Q: What does r2SCAN give for the (103) surface of Pt₂CsP₂ in I4/mmm (remark: perhaps lowered by a distortion)?
A: The surface energy is 0.2 J/m².

Q: What does r2SCAN give for the (113) surface of CuHfGeAs in P4/nmm?
A: The surface energy is 1.4 J/m².

Task: estimate the r2SCAN result for the (130) surface of ZnIrHf in Cmcm.
Answer: surface energy 1.8 J/m²

Q: What does r2SCAN give for the (121) surface of SnBe₂GeP₄ in I4̄?
A: The surface energy is 1.1 J/m².

Q: What does r2SCAN+rVV10 give for the (110) surface of Al₂CTe in I4̄2d?
A: The surface energy is 1.3 J/m².

Q: What does r2SCAN+rVV10 give for the (101̄3) surface of K₃BrCl₂ in P3̄m1?
A: The surface energy is 0.3 J/m².

Task: estimate the r2SCAN result for the (105) surface of Mn₂ErSi₂ in I4/mmm.
Answer: surface energy 1.8 J/m²

Task: estimate the r2SCAN result for the (011̄1) surface of Al₃Mn₄Ti₂ in P3̄m1.
Answer: surface energy 1.8 J/m²

Task: estimate the r2SCAN result for the (010) surface of Mg3Ga3Al in Imm2.
Answer: surface energy 0.8 J/m²

Task: estimate the r2SCAN+rVV10 result for the (101̄0) surface of AlSiCN in P3m1 (remark: may be polar).
Answer: surface energy 3.0 J/m²

Task: estimate the r2SCAN result for the (001) surface of SnNiZr₁₀Sb₄ in I422 (no spin).
Answer: surface energy 1.5 J/m²

Q: What does r2SCAN give for the (102) surface of Er₂Na₂B₂SeO₁₀ in P2₁/c?
A: The surface energy is 0.9 J/m².

Task: estimate the r2SCAN result for the (331) surface of MgZn3Te4 in P-43m.
Answer: surface energy 0.4 J/m²

Task: estimate the r2SCAN result for the (21-30) surface of AgCuGa2O4 in P-6m2.
Answer: surface energy 1.1 J/m²

Task: estimate the PBEsol result for the (10-11) surface of NaCd2 in P6/mmm.
Answer: surface energy 0.4 J/m²

Q: What does r2SCAN+rVV10 give for the (001) surface of MgBaTe₂ in Pnma?
A: The surface energy is 0.6 J/m².

Q: What does r2SCAN give for the (100) surface of tilasite (CaMgAsO₄F)?
A: The surface energy is 0.6 J/m².

Q: What does r2SCAN give for the (100) surface of Ta3Sb in Pm-3n?
A: The surface energy is 2.4 J/m².

Task: estimate the r2SCAN result for the (011̄2) surface of AlCoFe in P3m1.
Answer: surface energy 2.2 J/m²

Q: What does r2SCAN give for the (001) surface of IrSrAs₂ in Cmcm?
A: The surface energy is 0.7 J/m².

Task: estimate the r2SCAN+rVV10 result for the (112̄0) surface of NaGe₃SbTe₅ in R3m.
Answer: surface energy 0.5 J/m²

Q: What does r2SCAN give for the (331) surface of AgRhTm₄ in F4̄3m?
A: The surface energy is 1.2 J/m².

Q: What does r2SCAN give for the (100) surface of In₃Ag₂Sr in C2/m?
A: The surface energy is 0.7 J/m².

Q: What does r2SCAN give for the (111) surface of Sc2Ti2O7 in C2/m?
A: The surface energy is 1.0 J/m².

Task: estimate the r2SCAN+rVV10 result for the (021) surface of Y₂CaGe₄O₁₂ in Cmme.
Answer: surface energy 1.3 J/m²

Task: estimate the r2SCAN result for the (010) surface of Zr₈O₃N in P2/m.
Answer: surface energy 1.8 J/m²

Q: What does r2SCAN give for the (101̄) surface of BiNdSr₂O₆ in P2₁/c?
A: The surface energy is 1.1 J/m².

Task: estimate the r2SCAN+rVV10 result for the (001) surface of LiGeNbO₅ in Pnma.
Answer: surface energy 0.9 J/m²

Q: What does r2SCAN give for the (112̄0) surface of MnEr₆Te₂ in P6̄2m?
A: The surface energy is 0.9 J/m².

Task: estimate the r2SCAN+rVV10 result for the (011̄8) surface of Sr₂N in R3̄m.
Answer: surface energy 0.7 J/m²

Task: estimate the r2SCAN result for the (105) surface of SrBi2Nb2O9 in I4/mmm (remark: perhaps lowered by a distortion).
Answer: surface energy 1.1 J/m²

Q: What does r2SCAN give for the (110) surface of Ti₃Sc₂Si₄ in P2₁/c?
A: The surface energy is 2.0 J/m².